When Rb3Pm2AcSe6 (C2/m) is calculated with r2SCAN+rVV10, the ΔEf is -2.0 eV atom⁻¹.
We ran DFT-r2SCAN on monoclinic ZrTi3Nb3 (P2_1/m) and found that its ΔEf is 0.1 eV atom⁻¹.
When orthorhombic HfTa2Ga (Cmcm) is calculated with DFT-r2SCAN, the ΔEf is -0.3 eV atom⁻¹.
When monoclinic Ba3Ce2PaP6 (C2/m) is calculated with r2SCAN+rVV10, the ΔEf is -1.5 eV atom⁻¹.
When triclinic CoMn7(PO4)12 (P1) is calculated with r2SCAN+U, the ΔEf is -2.0 eV atom⁻¹.
When orthorhombic Mg2Co2Ga (Immm) is calculated with DFT-r2SCAN, the ΔEf is 0.0 eV atom⁻¹.
We ran r2SCAN+rVV10 on orthorhombic Y5Sb2Te2 (Cmce) and found that its ΔEf is -1.3 eV atom⁻¹.
When cubic Ra2CeAmO6 (Fm-3m) is calculated with DFT-r2SCAN, the ΔEf is -3.2 eV atom⁻¹.
When NiRu4Ir7 (P-1) is calculated with DFT-r2SCAN, the ΔEf is 0.0 eV atom⁻¹.
When orthorhombic V2Pd5Au (Pbam) is calculated with DFT-r2SCAN, the ΔEf is -0.3 eV atom⁻¹.
We ran DFT-r2SCAN on tetragonal Y2Au2In (P4/mbm) and found that its ΔEf is -0.9 eV atom⁻¹.
When FePtO4 (I41md) is calculated with r2SCAN+U, the ΔEf is -1.0 eV atom⁻¹.
We ran r2SCAN+rVV10 on triclinic EuV2O2F8 (P-1) and found that its ΔEf is -3.3 eV atom⁻¹.
We ran r2SCAN+rVV10 on triclinic C7H9N2O4P (P-1) and found that its ΔEf is -0.6 eV atom⁻¹.
When orthorhombic La3TcO7 (Cmcm) is calculated with DFT-r2SCAN, the ΔEf is -3.1 eV atom⁻¹.
When K3Ag2PbCl9 (P-3m1) is calculated with r2SCAN+rVV10, the ΔEf is -1.4 eV atom⁻¹.
We ran r2SCAN+rVV10 on In2Bi (Cmcm) and found that its ΔEf is 0.0 eV atom⁻¹.
We ran DFT-r2SCAN on orthorhombic NaCdGe (Imm2) and found that its ΔEf is -0.1 eV atom⁻¹.
When tetragonal CaCrMnP2 (I-4m2) is calculated with DFT-r2SCAN, the ΔEf is -0.9 eV atom⁻¹.
We ran DFT-r2SCAN on tetragonal Mn2Ni9Pd (P4/mmm) and found that its ΔEf is -0.1 eV atom⁻¹.
When cubic SrPtGe (P2_13) is calculated with DFT-r2SCAN, the ΔEf is -1.0 eV atom⁻¹.
When orthorhombic La2Pd6AsP (Pmmn) is calculated with DFT-r2SCAN, the ΔEf is -0.9 eV atom⁻¹.
We ran r2SCAN+rVV10 on KSn2I8 (C2/m) and found that its ΔEf is -0.6 eV atom⁻¹.
We ran r2SCAN+U on monoclinic Ba2Gd2Co4O11 (P2/m) and found that its ΔEf is -2.3 eV atom⁻¹.
When tetragonal BaPtIn6 (P4/mmm) is calculated with DFT-r2SCAN, the ΔEf is -0.5 eV atom⁻¹.
We ran r2SCAN+rVV10 on triclinic MgBr6 (P-1) and found that its ΔEf is -0.7 eV atom⁻¹.
We ran DFT-r2SCAN on orthorhombic La3Rh3Si2 (Pnma) and found that its ΔEf is -1.0 eV atom⁻¹.
When CuZnCr4Te8 (F-43m) is calculated with r2SCAN+rVV10, the ΔEf is -0.4 eV atom⁻¹.
We ran DFT-r2SCAN on tetragonal LiAcPH (P4/nmm) and found that its ΔEf is -1.1 eV atom⁻¹.
We ran DFT-r2SCAN on rhombohedral Ca2CdNpO6 (R3) and found that its ΔEf is -2.9 eV atom⁻¹.
When cubic Cr4RuRh (F-43m) is calculated with DFT-r2SCAN, the ΔEf is 0.2 eV atom⁻¹.
When HfZrFe10 (Pmmm) is calculated with DFT-r2SCAN, the ΔEf is 0.0 eV atom⁻¹.